Computed values

MACE-MPA-0 (machine-learned potential) gives Ni₅Pb [R32] an incompressibility of 153 GPa.